Relaxed structures from a DFT study of the P vacancy at the In core of the perfect 60° dislocation in InP (F-43m)

They can include metastable forms and reference structures, such as a clean host or a free molecule. Learned potentials proposed many of the starting structures, and made any amorphous part.

The defect in the dipole's cell (In288P287, charge -3), relaxed in r2SCAN:
575
Lattice="19.6787 -20.5315 -0.9592 23.5939 20.5315 0.4259 0 0 16.707" pbc="T T T"
P 23.927 -3.836 -0.072
In 19.051 -2.961 -0.069
In 26.343 -2.969 -0.075
P 16.708 -3.865 0.043
P 31.593 -3.516 0.024
P 21.707 -7.246 0.123
P 29.094 -7.164 0.114
In 24.114 -6.394 0.082
In 31.52 -6.149 0.15
P 21.522 -17.524 0.23
In 23.972 -16.652 0.214
P 24.139 -14.082 0.231
In 26.583 -13.244 0.228
P 26.644 -10.657 0.186
In 21.774 -9.807 0.203
In 29.079 -9.772 0.2
In 16.904 -6.404 0.214
P 11.411 -0.624 0.232
In 16.793 -16.678 0.292
In 19.34 -13.235 0.277
P 19.376 -10.675 0.271
In 34.267 -2.745 0.28
P 16.953 -14.118 0.36
In 14.618 -9.833 0.418
P 14.548 -7.301 0.422
In 12.054 -3.078 0.456
P 35.072 -0.308 0.528
P 12.241 -10.687 0.562
P 42.143 -0.446 0.599
In 37.525 0.406 0.617
In 9.82 -6.616 0.653
P 7.407 -7.338 0.779
P 9.796 -4.124 0.804
P 38.011 2.958 0.795
In 5.345 -2.937 0.941
In 35.847 7.326 0.93
In 31.538 0.776 1.03
In 33.447 4.073 0.998
P 33.44 6.591 1.041
In 1.309 0.474 1.122
In 31.019 10.671 1.125
P 6.025 -0.446 1.15
In 8.557 0.388 1.163
P 9.208 2.904 1.195
P 31.071 3.29 1.192
P 11.773 6.273 1.248
In 28.668 7.355 1.218
P 14.203 9.86 1.233
P 28.614 9.885 1.235
P 16.685 13.351 1.233
In 11.792 3.624 1.276
P 26.317 6.416 1.321
In 14.188 7.242 1.308
P 21.483 9.825 1.339
In 23.886 10.698 1.318
In 16.628 10.754 1.281
P 23.943 13.257 1.35
In 19.146 14.14 1.343
In 26.338 14.156 1.31
P 16.859 2.969 1.441
In 26.486 3.861 1.363
P 19.117 6.405 1.375
In 21.527 7.262 1.373
P 19.367 16.697 1.395
P 26.531 16.708 1.403
In 21.826 17.575 1.43
P 14.916 -0.543 1.464
P 24.123 2.969 1.478
In 19.271 3.838 1.472
In 17.26 0.416 1.629
P 22.172 -0.448 1.712
P 29.356 -0.36 1.688
In 24.553 0.431 1.693
P 20.278 -3.838 2.039
P 27.688 -3.779 2.039
In 22.664 -2.976 1.99
In 30.131 -2.806 2.038
In 15.495 -2.992 2.112
P 25.374 -7.231 2.18
In 20.483 -6.391 2.205
In 27.799 -6.348 2.184
In 20.346 -16.654 2.321
In 22.936 -13.225 2.32
P 22.99 -10.658 2.293
P 30.275 -10.706 2.302
In 25.412 -9.803 2.267
P 18.104 -7.268 2.301
P 32.722 -7.131 2.262
P 17.936 -17.557 2.373
P 20.522 -14.093 2.36
In 18.18 -9.819 2.364
In 35.192 -6.329 2.394
P 35.375 -3.759 2.41
In 15.787 -13.242 2.455
P 15.801 -10.695 2.49
In 13.354 -6.471 2.524
P 13.216 -3.948 2.525
In 37.889 -2.962 2.545
In 33.805 0.644 2.64
In 11.041 -9.905 2.667
P 11.008 -7.393 2.728
P 38.587 -0.473 2.733
In 41.016 0.442 2.699
In 6.283 -6.456 2.892
In 8.763 -3.176 2.922
In 36.907 3.89 2.883
P 6.364 -3.915 3.011
P 34.532 3.102 3.044
P 37.003 6.433 2.987
In 32.249 7.365 3.148
P 2.433 -0.421 3.212
In 4.9 0.464 3.237
P 32.215 9.886 3.208
P 9.51 -0.73 3.284
P 5.474 2.996 3.262
In 7.982 3.803 3.281
In 29.922 4.055 3.273
P 8.102 6.39 3.282
P 29.852 6.577 3.311
In 10.566 7.207 3.323
In 27.447 10.727 3.339
In 13 10.784 3.307
In 13.547 0.267 3.426
P 13.136 2.853 3.387
P 15.45 6.388 3.413
In 17.871 7.268 3.444
In 25.128 7.275 3.414
P 17.846 9.85 3.377
P 25.067 9.831 3.403
In 20.274 10.692 3.422
P 20.343 13.257 3.43
P 27.473 13.269 3.39
In 22.763 14.13 3.441
P 27.64 3.026 3.489
In 15.555 3.799 3.496
P 22.739 6.404 3.468
P 22.985 16.687 3.513
In 25.408 17.597 3.501
P 20.525 2.979 3.579
In 22.915 3.846 3.554
In 28.13 0.515 3.712
P 18.542 -0.446 3.758
P 25.783 -0.444 3.818
In 20.921 0.433 3.765
P 23.936 -3.832 4.101
In 19.046 -2.965 4.106
In 26.354 -2.962 4.088
P 16.704 -3.873 4.218
P 31.569 -3.543 4.208
P 21.708 -7.248 4.299
P 29.087 -7.174 4.29
In 24.116 -6.392 4.256
In 31.516 -6.184 4.328
P 21.504 -17.527 4.408
In 23.959 -16.656 4.391
P 24.132 -14.086 4.409
In 26.577 -13.249 4.405
P 19.372 -10.68 4.448
P 26.639 -10.663 4.363
In 21.77 -9.809 4.379
In 29.075 -9.782 4.378
In 16.899 -6.413 4.389
P 11.41 -0.625 4.412
In 16.781 -16.685 4.466
P 16.939 -14.125 4.534
In 19.329 -13.241 4.453
In 34.201 -2.84 4.506
In 14.613 -9.851 4.59
P 14.545 -7.316 4.596
In 12.053 -3.078 4.635
P 12.239 -10.72 4.733
P 34.924 -0.358 4.736
In 9.818 -6.618 4.836
P 42.12 -0.452 4.796
In 37.398 0.439 4.783
P 7.409 -7.35 4.966
P 9.795 -4.127 4.983
P 37.983 2.957 4.968
In 5.338 -2.937 5.116
In 33.463 4.038 5.148
In 35.852 7.286 5.091
P 33.44 6.554 5.216
P 6.017 -0.447 5.335
In 8.55 0.386 5.342
In 1.292 0.471 5.304
In 31.024 10.655 5.328
P 9.205 2.9 5.373
P 31.083 3.233 5.351
P 11.77 6.265 5.424
In 28.668 7.355 5.413
P 14.202 9.842 5.409
P 28.614 9.883 5.424
P 16.713 13.278 5.447
In 11.789 3.618 5.453
P 19.112 6.406 5.544
P 26.314 6.425 5.51
In 14.185 7.229 5.485
P 21.476 9.829 5.514
In 16.639 10.7 5.471
In 23.88 10.699 5.494
P 23.935 13.26 5.526
In 19.159 14.117 5.53
In 26.332 14.154 5.491
P 14.917 -0.549 5.639
P 16.859 2.966 5.616
In 19.271 3.838 5.646
In 26.467 3.875 5.576
In 21.522 7.264 5.551
P 19.384 16.675 5.596
P 26.524 16.707 5.582
In 21.837 17.561 5.616
P 24.113 2.968 5.663
In 17.261 0.412 5.805
P 22.161 -0.452 5.889
P 29.305 -0.42 5.864
In 24.537 0.43 5.869
In 31.418 0.853 6.112
P 20.274 -3.843 6.212
P 27.674 -3.792 6.216
In 22.658 -2.98 6.161
In 15.493 -3 6.288
In 30.13 -2.881 6.252
In 25.404 -9.811 6.444
P 25.366 -7.238 6.357
P 32.719 -7.151 6.443
In 20.479 -6.395 6.38
In 27.792 -6.364 6.362
In 20.321 -16.662 6.499
P 20.508 -14.1 6.537
In 22.924 -13.232 6.496
P 22.982 -10.664 6.469
P 30.271 -10.716 6.479
In 18.175 -9.824 6.54
P 18.1 -7.274 6.477
P 17.904 -17.567 6.554
In 15.784 -13.248 6.635
In 35.194 -6.371 6.58
P 35.384 -3.805 6.593
P 15.796 -10.702 6.667
In 13.351 -6.485 6.698
P 13.215 -3.961 6.7
In 37.887 -2.967 6.73
In 11.041 -9.93 6.84
P 11.007 -7.416 6.902
P 38.486 -0.455 6.901
In 40.943 0.436 6.876
In 34.023 0.633 6.953
In 6.277 -6.451 7.065
In 8.761 -3.176 7.098
In 36.931 3.89 7.085
P 6.361 -3.913 7.184
P 34.549 3.116 7.225
P 36.999 6.429 7.169
P 2.405 -0.416 7.402
In 4.88 0.463 7.419
P 5.464 2.992 7.437
In 32.286 7.291 7.361
P 32.225 9.825 7.396
P 9.513 -0.733 7.458
In 7.976 3.798 7.457
In 29.954 4.031 7.481
P 8.098 6.384 7.457
P 29.869 6.547 7.491
In 10.563 7.198 7.5
In 27.442 10.72 7.524
In 12.999 10.765 7.484
In 13.549 0.262 7.602
P 13.135 2.847 7.562
P 15.448 6.379 7.59
P 22.733 6.401 7.646
In 17.874 7.247 7.626
In 25.12 7.277 7.6
P 17.855 9.822 7.568
P 25.06 9.832 7.58
In 20.274 10.688 7.605
P 20.345 13.255 7.625
P 27.47 13.262 7.567
In 22.764 14.129 7.624
P 27.661 3.008 7.67
In 15.553 3.792 7.672
In 22.911 3.843 7.742
P 22.985 16.687 7.706
In 25.404 17.599 7.681
P 20.52 2.979 7.759
P 18.542 -0.448 7.937
In 20.922 0.432 7.948
In 28.095 0.488 7.937
P 25.758 -0.463 7.994
P 23.916 -3.842 8.274
In 19.045 -2.968 8.282
In 26.332 -2.983 8.265
In 24.106 -6.401 8.432
P 16.704 -3.878 8.394
P 31.568 -3.568 8.399
P 26.634 -10.669 8.539
P 21.699 -7.254 8.475
P 29.08 -7.187 8.467
In 31.511 -6.203 8.509
P 21.49 -17.534 8.58
In 23.948 -16.661 8.565
P 24.126 -14.092 8.582
In 26.572 -13.255 8.581
In 19.321 -13.246 8.633
P 19.365 -10.686 8.625
In 21.763 -9.816 8.557
In 29.071 -9.793 8.555
In 16.895 -6.42 8.566
P 11.413 -0.631 8.586
In 16.761 -16.694 8.661
P 16.93 -14.133 8.716
In 34.241 -2.891 8.694
In 14.605 -9.864 8.769
P 14.541 -7.328 8.772
In 12.053 -3.085 8.809
P 12.231 -10.744 8.911
In 9.816 -6.623 9.006
P 42.036 -0.43 8.994
In 37.364 0.412 9.03
P 7.405 -7.349 9.133
P 34.894 -0.418 9.063
P 9.794 -4.131 9.156
P 37.964 2.939 9.175
In 5.343 -2.936 9.291
In 35.839 7.26 9.282
In 33.515 3.866 9.442
P 33.46 6.421 9.427
P 6.027 -0.449 9.501
In 8.556 0.385 9.514
In 1.234 0.47 9.488
P 9.205 2.899 9.547
P 31.112 3.127 9.547
In 31.017 10.659 9.484
In 11.789 3.615 9.628
P 11.769 6.26 9.601
In 28.675 7.321 9.599
P 14.202 9.833 9.588
P 28.616 9.857 9.596
P 16.716 13.261 9.634
P 19.109 6.401 9.73
P 26.314 6.412 9.685
In 14.184 7.223 9.662
In 21.518 7.259 9.729
P 21.475 9.822 9.693
In 16.641 10.687 9.652
In 23.877 10.697 9.673
P 23.94 13.255 9.702
In 19.151 14.134 9.717
In 26.333 14.158 9.663
P 14.915 -0.55 9.816
P 16.855 2.964 9.795
P 24.127 2.965 9.842
In 19.267 3.835 9.827
In 26.49 3.861 9.769
P 19.366 16.7 9.798
P 26.53 16.707 9.754
In 21.821 17.572 9.8
P 29.326 -0.428 10.04
In 17.258 0.411 9.982
P 22.172 -0.45 10.071
In 24.553 0.427 10.068
In 22.659 -2.98 10.342
P 20.273 -3.843 10.39
P 27.636 -3.812 10.384
In 30.077 -2.903 10.415
In 31.501 0.765 10.433
P 25.355 -7.247 10.532
In 27.778 -6.379 10.537
In 15.494 -2.999 10.464
P 22.979 -10.668 10.645
In 25.401 -9.818 10.62
P 32.715 -7.161 10.621
In 20.476 -6.397 10.558
P 17.906 -17.571 10.737
In 20.32 -16.666 10.674
P 20.51 -14.102 10.713
In 22.925 -13.235 10.672
P 30.269 -10.721 10.657
In 18.167 -9.83 10.717
P 18.097 -7.278 10.654
In 15.763 -13.269 10.817
P 15.787 -10.717 10.844
In 35.192 -6.377 10.759
P 35.37 -3.832 10.802
In 13.351 -6.483 10.873
P 13.215 -3.96 10.875
In 37.846 -2.929 10.931
In 11.039 -9.925 11.011
P 11.007 -7.411 11.075
In 40.841 0.439 11.1
In 6.279 -6.45 11.238
P 38.344 -0.396 11.225
In 8.764 -3.176 11.273
In 36.883 3.823 11.317
P 6.364 -3.911 11.36
P 36.978 6.381 11.352
P 2.427 -0.422 11.544
In 33.992 0.145 11.547
P 34.559 2.806 11.509
In 32.268 7.322 11.493
P 9.514 -0.731 11.634
In 4.894 0.464 11.58
P 5.467 2.994 11.607
In 7.977 3.798 11.63
P 8.097 6.383 11.633
P 32.217 9.847 11.55
P 13.134 2.849 11.74
In 30.007 3.959 11.702
P 29.881 6.494 11.663
In 10.562 7.196 11.676
In 27.439 10.729 11.683
In 12.996 10.762 11.659
P 27.47 13.269 11.738
In 13.55 0.264 11.779
P 15.447 6.382 11.771
P 22.732 6.401 11.821
In 17.871 7.254 11.81
In 25.12 7.274 11.774
P 17.85 9.829 11.759
P 25.062 9.83 11.754
In 20.273 10.684 11.78
P 20.353 13.248 11.792
In 22.769 14.127 11.797
P 20.521 2.979 11.934
P 27.686 2.983 11.851
In 15.552 3.794 11.851
In 22.913 3.843 11.915
P 22.995 16.682 11.869
In 25.412 17.595 11.854
P 18.538 -0.447 12.112
In 20.917 0.433 12.121
P 25.798 -0.453 12.186
In 28.165 0.459 12.153
P 23.924 -3.835 12.455
P 31.481 -3.601 12.538
In 19.048 -2.965 12.46
In 26.341 -2.976 12.455
P 29.061 -7.198 12.643
In 24.113 -6.393 12.612
P 16.705 -3.873 12.571
In 34.021 -2.57 12.646
In 23.96 -16.658 12.739
P 26.63 -10.673 12.716
In 21.775 -9.802 12.732
In 29.064 -9.797 12.732
P 21.706 -7.243 12.653
In 16.899 -6.413 12.742
In 31.483 -6.209 12.675
P 21.507 -17.527 12.752
In 16.82 -16.633 12.84
P 24.13 -14.09 12.759
In 26.574 -13.256 12.758
In 19.346 -13.219 12.808
P 19.378 -10.664 12.801
P 11.412 -0.629 12.763
P 16.959 -14.083 12.896
In 14.611 -9.851 12.943
P 14.544 -7.316 12.948
In 12.055 -3.082 12.985
P 12.236 -10.72 13.083
P 42.127 -0.453 13.102
In 9.819 -6.619 13.181
P 7.407 -7.343 13.307
P 9.796 -4.127 13.333
In 37.138 0.588 13.375
P 38.055 3.023 13.386
In 35.845 7.285 13.449
In 5.343 -2.934 13.467
In 33.471 3.982 13.529
In 1.294 0.472 13.632
P 33.446 6.514 13.559
P 6.023 -0.445 13.675
In 8.555 0.387 13.69
P 9.206 2.902 13.723
In 28.667 7.35 13.733
In 31.018 10.665 13.653
P 31.142 3.064 13.779
In 11.79 3.62 13.806
P 11.77 6.267 13.779
In 14.185 7.233 13.842
P 14.201 9.847 13.769
P 28.613 9.88 13.754
In 16.636 10.71 13.842
In 23.881 10.699 13.847
P 16.716 13.289 13.822
In 26.335 14.157 13.84
In 26.495 3.853 13.932
P 19.112 6.404 13.909
P 26.317 6.409 13.852
In 21.522 7.261 13.906
P 21.479 9.825 13.869
P 23.94 13.258 13.88
In 19.162 14.125 13.88
P 19.392 16.679 13.941
P 26.53 16.708 13.932
P 14.917 -0.545 13.994
P 16.857 2.968 13.972
P 24.126 2.969 14.011
In 19.269 3.837 14.003
In 21.841 17.561 13.967
P 22.162 -0.45 14.24
P 29.505 -0.363 14.226
In 17.261 0.415 14.16
In 24.537 0.43 14.229
In 22.664 -2.976 14.522
P 20.278 -3.835 14.569
P 27.662 -3.79 14.577
In 15.496 -2.994 14.642
In 30.105 -2.85 14.588
P 25.366 -7.236 14.712
In 20.485 -6.386 14.736
In 27.79 -6.358 14.718
P 22.987 -10.658 14.822
P 30.281 -10.701 14.833
In 25.408 -9.807 14.798
P 18.106 -7.258 14.832
P 32.726 -7.107 14.79
P 35.324 -3.582 14.796
In 31.765 0.728 14.833
P 17.955 -17.551 14.907
In 20.356 -16.652 14.855
P 20.525 -14.09 14.889
In 22.937 -13.225 14.85
In 18.187 -9.806 14.896
In 35.173 -6.198 14.872
In 34.599 0.649 14.857
In 15.806 -13.21 14.997
P 15.808 -10.67 15.024
In 37.882 -2.909 15.046
In 13.355 -6.476 15.05
P 13.217 -3.952 15.053
In 11.043 -9.913 15.188
P 38.627 -0.443 15.207
In 41.031 0.448 15.205
P 11.01 -7.4 15.252
In 6.281 -6.448 15.414
In 8.764 -3.174 15.45
P 6.364 -3.909 15.537
In 36.934 3.976 15.453
P 37.018 6.502 15.538
P 34.581 3.158 15.619
P 2.428 -0.415 15.726
In 32.259 7.344 15.657
P 32.22 9.87 15.725
P 9.512 -0.729 15.811
In 4.898 0.464 15.761
P 5.473 2.996 15.786
In 7.983 3.803 15.809
In 29.973 4.063 15.787
P 8.104 6.391 15.811
P 29.854 6.581 15.815
In 13.007 10.802 15.837
P 13.135 2.853 15.917
P 15.449 6.387 15.947
In 10.569 7.211 15.854
In 25.128 7.276 15.941
P 17.856 9.835 15.933
P 25.066 9.832 15.929
In 27.446 10.725 15.859
P 27.474 13.267 15.915
In 13.55 0.268 15.956
P 27.691 2.985 16.009
In 15.554 3.798 16.028
P 22.739 6.403 15.996
In 17.873 7.258 15.987
In 20.279 10.69 15.958
P 20.351 13.253 15.971
In 22.768 14.128 15.976
In 25.413 17.6 16.033
P 20.523 2.98 16.11
In 22.914 3.844 16.085
P 22.995 16.685 16.051
In 28.143 0.438 16.242
P 25.772 -0.454 16.334
P 18.543 -0.442 16.291
In 20.923 0.435 16.299
